Calculated properties

According to r2SCAN, Co4Ni [Immm] (-1.2% biaxial strain in the (100) plane) has a unit-cell edge length a of 2.490 Å, a b of 3.464 Å, a c of 12.24 Å, a D_calc of 9.262 g/cc, an average nearest-neighbor distance ⟨dNN⟩ of 2.438 Å and a minimum first-shell coordination distance d_min of Ni of 2.445 Å.
At the LDA level, NbNi2Si2 [I4/mmm] shows a frequency of the lowest Γ-point optical mode (negative values denote imaginary frequencies) of 164.4 cm-1.
At the B1WC level, Ga₂In₂YN₅ [Imm2] shows a calculated minimum direct band gap of 1.656 eV.
According to TM, Ag2ZnSiSTe3 [Cm] has an orientationally averaged effective hole mass (harmonic average) of 0.510 m₀.
At the r2SCAN level, Si₅C₄Ge [Cm] shows a volume of 12 Å³ per atom.
At the r2SCAN level, AlZnMgBa [F4̄3m] (at a pressure of 1.5 GPa) shows a unit-cell edge length a of 7.380 Å, a D_calc of 4.197 g/cc, an average nearest-neighbor distance ⟨dNN⟩ of 3.196 Å and a Ba-site bond length averaged over the 8 nearest neighbours of 3.196 Å.
At the HSE06 level, InAuZr [P6₃/mmc] shows a N(E) within ~0.2 eV of EF of 0.249 states/eV per atom.
At the PBEsol level, CdLiKS₂ [P3m1] shows a n_avg (long-wavelength limit, mean over directions) of 2.152.
At the rev-vdW-DF2 level, Pt₂MoSe₄Te₂ [C2/m] shows a total magnetic moment per atom of 0.3 μ_B/atom.
At the LDA level, IrKSe₂ [P3̄m1] shows an orientationally averaged effective hole mass (harmonic average) of 0.877 m₀.
According to PET-OMat-S (machine-learned potential), SrLaO4 [Cm] (+2.25% biaxial strain in the (100) plane, other dimensions held) has a frequency of the lowest Γ-point optical mode (negative values denote imaginary frequencies) of 94.51 cm-1.
At the HSE06 level, wolframite-type TaGaO₄ ((001) in-plane biaxial strain of +2.4%, no out-of-plane cell relaxation) shows a calculated minimum direct band gap of 5.254 eV, an E_strain of 18.33 meV per atom and a ⟨σ∥⟩ (tension positive) of 10.88 GPa.
At the MACE-MPA-0 (machine-learned potential) level, Rh₂Ir₇ [P3̄1m] shows a frequency of the lowest Γ-point optical mode (negative values denote imaginary frequencies) of 100.8 cm-1.
At the SCAN level, Ti6MoWCo4 [I4/mmm] (remark: doubtful: it includes the strain energy of another functional's geometry) shows a ΔE_mix vs. P4/mmm Ti₃WCo₂ and P4/mmm Ti₃MoCo₂ of 0.456 meV per atom.
According to MACE-MPA-0+D3(BJ) (machine-learned potential), TiZrSe₄Br₄ [C2] (remark: without LO-TO splitting) has a highest Γ-point phonon frequency of 293 cm-1.
At the PBEsol level, Ga₂FeTe₄ [P4̄2m] (remark: not the ground state) shows a frequency of the lowest Γ-point optical mode (negative values denote imaginary frequencies) of 51.24 cm-1.